Calculated properties

1. the reaction SiBrCl2* → SiBrCl* + Cl* on Si-terminated NbSi2(10-12): harmonic transition-state theory on RPBE//rev-vdW-DF2 log10 of the forward rate constant in s⁻¹ (200 °C) 9.4, log10 of the forward rate constant in s⁻¹ (300 °C) 9.9, log10 of the forward rate constant in s⁻¹ (400 °C) 10.3, log10 of the backward rate constant in s⁻¹ (300 °C, per site at unit coverages) 7.9
2. orthorhombic AlZr (Cmcm), randomly located zirconium vacancy defects (V_Zr), 6.2 defects per 100 lattice sites, i.e. 12% of the Zr sublattice: r2SCAN on PBEsol geometries (remark: many defects may have changed form on relaxing) density of states at the Fermi level 0.69 states/(eV atom)
3. amorphous In-Ga-Zn oxide (In:Ga:Zn = 2:1:2), In atom (bonded to 6 O; 3.94 Å from the defect) at interstitial H (charge -1; as H on metal; nearest metals In at 1.9 Å, In at 2.0 Å, Zn at 3.1 Å, Zn at 3.2 Å and In at 3.3 Å): LAK on r2SCAN geometries (remark: such values missed their lab check, which had only other elements; a learned potential made the glass; the structure isn't a minimum in HSE06; usually not the lowest form at this charge) quadrupole coupling C_Q of ¹¹⁵In -212 MHz
4. bare Pt(111), one impact of a neutral 6.8 eV Xe atom, incident at 45° from the normal, on a line that passes 1.71 Å from Pt at the top and 0.47 Å from Pt at the top, slab at 0 K: r2SCAN molecular dynamics (remark: not checked against measurements; one trajectory, not a mean) kinetic energy of the reflected Xe 4.43 eV, share of its energy that the reflected Xe keeps 65.2 %, exit angle of the reflected Xe (from the normal) 55 degrees, scattering angle of the reflected Xe (from its incident direction) 80 degrees
5. slab model of the antipolar orthorhombic Pbca Hf0.5Zr0.5O2 (201) surface (free-standing, 3 cation layers), bare slab with cations ordered in alternating Hf and Zr planes, Miller indices for a 10.0 × 5.2 × 5.1 Å cell: PBEsol on r2SCAN+rVV10 geometries (remark: not checked against measurements; the film left that phase as it relaxed, and what it became depends on the search) excess energy per surface area (mean of both faces, relative to the crystal) 1.366 J/m², energy relative to the bulk monoclinic (P21/c) phase 1101.5 meV per cation, magnitude of the difference between its faces' vacuum levels 0.04 eV
6. reaction of adsorbed MoOF4 with adsorbed Si(CH3)3 to form adsorbed MoOF3 and SiF(CH3)3 on Mo(110): harmonic transition-state theory on r2SCAN+rVV10//rev-vdW-DF2 (remark: the same calculation in rev-vdW-DF2 missed its lab check on barriers; only an estimate, as no saddle converged) log10 of the forward rate constant in s⁻¹ (200 °C, per site at unit coverages) 6.7, log10 of the forward rate constant in s⁻¹ (300 °C, per site at unit coverages) 7.9, log10 of the forward rate constant in s⁻¹ (400 °C, per site at unit coverages) 8.8, log10 of the backward rate constant in s⁻¹ (300 °C, per site at unit coverages) 7.2
7. protolytic elimination of HF from TiF4 + HI to form TiF3I in the gas phase: CCSD(T)//ωB97X-D3(BJ) (remark: the same calculation in ωB97M-V missed its lab check on activation energies; its basis overbinds saddles with such heavy atoms, so the barrier is probably too low) activation enthalpy at 298 K (from separated reactants, singlet path) 61.9 kJ/mol
8. rutile (001) TiO2/SnO2 SL, 5/1 cation-layer stacking, stress-free: PBEsol (remark: not checked against measurements; the rutile cell can't hold a distortion that may lower it) energy relative to 0.833 rutile TiO2 + 0.167 rutile SnO2 48.9 meV per formula unit
9. a-TiO2 (4.1 OH/nm²), reaction O-H* + MoO2Cl2 → O-MoO2Cl* + HCl, A = 1.46 nm² per cell: HSE06-D3(BJ)//r2SCAN+rVV10 (remark: r2SCAN+rVV10 missed its lab check on barriers; a higher saddle may lie on the way; one patch of a glass that a learned potential made) activation barrier (from the adsorbed state) 0.36 eV, transition-state energy (relative to the separated reactants) -1.06 eV
10. solid C5H10Ge (SMILES C#[C][Ge]([CH3])([CH3])[CH3]), molecular crystal, space group P21, 6 formula units per primitive cell, hypothetical packing copied from the Si analogue: rev-vdW-DF2 (remark: this method missed its lab check on differences between like compounds; this functional's sublimation energies depend on the pseudopotentials) static sublimation energy (no vibrations) 55.1 kJ/mol, sublimation enthalpy at 298 K (estimated as the static energy minus 2RT) 50.1 kJ/mol, energy to separate the crystal into unrelaxed molecules 58.0 kJ/mol, energy change of a free molecule on relaxing from its shape in the crystal -3.0 kJ/mol
11. *SiClI2 → *SiClI + *I on the Co/Si-terminated CoSi(100) facet: optB88-vdW//rev-vdW-DF2 (remark: the same calculation in rev-vdW-DF2 missed its lab check) activation barrier from the adsorbed reactant 0.18 eV
12. p(2×2) asymmetric-dimer reconstruction of clean Si(100), Br atom (in Br3Si; bonded to Si; one of 3 alike) of reacted SiBr4 (split into Br3Si (on Si) and Br (on Si)), adsorption density 0.85 nm⁻²: HSE06 ΔSCF on r2SCAN+rVV10 geometries (remark: not checked against measurements; other products may be lower) core-level Br 3d5/2 binding-energy shift (relative to Br bonded to Si in gaseous SiBr4) -1.68 eV
13. polar Pca2₁ HfO2 containing Y on 6.25% of cation sites together with compensating O-site vacancies on 1.56% of O sites, (001) epitaxial film, +1% biaxial strain, alloy modeled by one Hf30Y2O63 SQS: r2SCAN (remark: not checked against measurements) mean static permittivity (at fixed strain) 22.8, static permittivity normal to the film (at fixed strain) 23.7, mean optical permittivity 4.63, static permittivity along the long axis a (at fixed strain) 19.8, static permittivity along b (at fixed strain) 24.9, static permittivity along the polar axis c (at fixed strain) 23.7
14. tetragonal tin monophosphide: PBEsol (remark: not checked against measurements) squared Drude plasma energy (along a) 77.1 eV², squared Drude plasma energy (along c) 13.2 eV²
15. the reaction Rh(cod)Cp(g) + 1/9 (CH3)3CNH2(g) → Rh(s) + 5/6 cod(g) + 7/6 CpH(g) + 5/18 CH3CCH(g) + 1/9 HCN(g), cod: 1,5-cyclooctadiene: ωB97M(2) with measured sublimation enthalpies (remark: the same calculation in ωB97M-V missed its lab check) reaction enthalpy at 298 K 1.50 eV
16. GeCl6²⁻ (aq), octahedral, S = 0: B3LYP-D4/C-PCM with no outer waters highest harmonic wavenumber 287 cm-1
17. wurtzite Al0.75Sc0.25N with oxygen substituted on 6.25% of anion sites and a compensating cation-vacancy concentration of 2.08% of cation sites, (0001) layer biaxially strained by +1%, one quasi-random Al35Sc12N45O3 structure, one polar domain: r2SCAN (remark: not checked against measurements) piezoelectric constant e33 2.22 C/m², piezoelectric constant e31 -0.59 C/m², piezoelectric constant e15 -0.19 C/m², piezoelectric constant e31,f of a clamped film -1.71 C/m²
18. C (Fd-3m), Al on C's site, charge -1, no free-carrier scattering, 1e20 defects/cm³: HSE06 (partly with r2SCAN force constants) + T-matrix and Boltzmann transport (remark: the same calculation in r2SCAN missed its lab check on dopants that give free carriers) mean phonon-defect scattering rate from the mass change alone (4 THz) 0.067 ns⁻¹, mean phonon-defect scattering rate from the mass change alone (6 THz) 0.39 ns⁻¹, mean phonon-defect scattering rate from the mass change alone (8 THz) 1.5 ns⁻¹, mean phonon-defect scattering rate from the mass change alone (12 THz) 16 ns⁻¹, mean phonon-defect scattering rate from the mass change alone (16 THz) 92 ns⁻¹, mean phonon-defect scattering rate from the mass change alone (24 THz) 55 ns⁻¹
19. amorphous ZrO2, reaction Zr-O + H2O → Zr-OH + H-O of one molecule with one Zr-O bond, at one 2.02 Å bond picked as typical, with the attacked Zr bonded to 7 O, and the leaving O to 3 Zr at angles of 107° and 145° to the bond: PBE0-D3(BJ) on r2SCAN+rVV10 geometries (remark: not checked against measurements; a learned potential made the glass; other bonds change too; the search is unsure in glasses with a metal) energy of the molecule beside the bond before it reacts (relative to the free gas and the empty glass) 0.48 eV
20. bare (100) face of TiN, inhibitor layer of ethanethiol (bound by EtSH → C2H5S* + ½ H2), grafting density 0.6 molecules/nm², 1.78 nm² simulation cell: r2SCAN+rVV10 work function 3.07 eV
21. a-SiO2 (4.1 OH/nm²), aniline adsorbed, A = 1.45 nm² per cell: optB88-vdW//r2SCAN+rVV10 (remark: not checked against measurements; one patch of a glass that a learned potential made; the slab has a lower form) molecular adsorption energy (negative if bound) -1.30 eV
22. aqueous-phase scission of the silicon–oxygen bond in Si(OSiH3)3-OH (a molecular model for SiO2) by H3PO4, associative pathway, 3 additional explicit waters, etchant concentration 1 mol/L: ωB97M-V/SMD//B3LYP-D4 (remark: this method missed its lab check) Gibbs energy barrier at 25 °C (largest rise from the reactants or any minimum reached first) 69.3 kJ/mol, log10 of the Eyring rate per bond in s⁻¹ (25 °C, 1 mol/L of etchant) 0.6, log10 of the second-order Eyring rate constant per bond in L mol⁻¹ s⁻¹ (25 °C, dilute limit) 0.6
23. HF + Si(OH)(NH2)2(OSiH3) → SiF(OH)(NH2)2 + SiH3(OH) (in water), in pure water, 1 M undissociated molecules, continuum solvation only: PBE0-D3(BJ)/SMD//B3LYP-D4 (remark: checked against only a few measurements; the continuum hydrates HF too weakly) Gibbs energy of reaction at 25 °C -34.5 kJ/mol
24. second transition state in the aqueous cleavage of the Si-N bond of Si(NHSiH3)3-NH2 (a cluster model of silicon nitride) by acid hydrolysis with H3O⁺, 3 further explicit waters, etchant at 1 mol/L, associative path; at this point: Si-N breaks and H transfer: B3LYP-D4/C-PCM Si-N distance (bond to the leaving group) 2.742 Å, magnitude of the imaginary frequency 109 cm-1
25. gas-phase dissociative ionization e⁻ + BH2(NHtBu) → BH(NHtBu) + H⁺ + 2 e⁻: ωB97M-V//ωB97X-D3(BJ) (remark: not checked against measurements) thermochemical threshold energy at 0 K 17.99 eV
26. gaseous ScCl2(OiPr), name: dichloro(isopropoxo)scandium: r2SCAN-D4//ωB97X-D3(BJ) (remark: not checked against measurements) vertical ionization energy 9.76 eV, adiabatic ionization energy 9.36 eV, vertical electron affinity 1.03 eV, adiabatic electron affinity 1.25 eV, anion vertical detachment energy 1.48 eV
27. amorphous In-Ga-Zn oxide (In:Ga:Zn = 3:1:1), O atom (neighbours Zn at 1.89 Å (which has 3 O), Zn at 1.97 Å (4 O), Zn at 2.04 Å (4 O), Zn at 2.12 Å (4 O); 3.14 Å from the defect) at an O vacancy (charge +2; the missing O was bonded to 1 In and 3 Zn; nearest metals Zn at 2.2 Å, Zn at 2.6 Å, In at 2.7 Å, Zn at 2.7 Å and Zn at 3.3 Å): LAK on r2SCAN geometries (remark: such values missed their lab check; a learned potential made the glass) quadrupole coupling C_Q of ¹⁷O -1.23 MHz, field-gradient asymmetry η 0.65
28. initially bare Si0.5Ge0.5(100), with buckled dimers (p(2×2)), after adsorbing 0.8 HCl per nm², removal of one surface atom as SiCl(g), surface area of 1.23 nm² per cell: r2SCAN+rVV10 (remark: not checked against measurements; an upper bound; one random arrangement of the alloy) removal energy (at the easiest site found, with any ligands taken from the surface) 5.66 eV
29. polar Pca2₁ Hf0.5Zr0.5O2 containing Ba on 6.25% of cation sites together with compensating O-site vacancies on 3.12% of O sites, fully relaxed, single Hf15Zr15Ba2O62 SQS: r2SCAN+rVV10 (remark: not checked against measurements) calculated band gap (counting any defect levels) 4.2 eV
30. unsupported (001) nanosheet comprising 6 cationic layers of t-HfO2 (P42/nmc), indexed in a 3.6 × 3.6 × 5.2 Å basis, double-sided H2O adsorption, 4 per side per 25 Å² cell: r2SCAN+rVV10 (remark: not checked against measurements; the film left that phase as it relaxed, and what it became depends on the search; some molecules are loosely bound and turn easily; sensitive to the arrangement of H) mean Bader charge of H2O bound to no cations (at the face with the lower vacuum level) 0.00 e
31. second transition state in the aqueous oxidation of the Si-H bond of Si(OSiH3)(SiH3)(OH)-H (a cluster model of silicon with oxygen) by H2O2, 3 further explicit waters, etchant at 1 mol/L, multistep oxidation; at this point: H-O forms, Si-H breaks, O-O breaks and H transfer: B3LYP-D4/C-PCM Si-H distance (bond to the leaving group) 1.606 Å, magnitude of the imaginary frequency 650 cm-1
32. a-In–Ga–Zn–O with cation ratio In:Ga:Zn = 4:2:3, O atom (bonded to 1 In and 2 Ga at 1.85 to 2.19 Å), quenched sample no. 5, free of defects: LAK on r2SCAN geometries (remark: such values missed their lab check; a learned potential made the glass) quadrupole coupling C_Q of ¹⁷O 4.46 MHz